DFT results

| compound | system | method | remark | bond length O-O (to the surface) [Å] | bond length O-In (to the surface) [Å] | height above the adsorbate-free surface's top heavy atom [Å] |
|---|---|---|---|---|---|---|
| uncovered (111) face of In2O3 in its bixbyite form | O atom (bonded to O and In of the surface) of adsorbed atomic O, coverage 0.56 × 10¹⁴ cm⁻² | r2SCAN+rVV10 | a bond of the surface opens | 1.48 | 2.06 | 0.8 |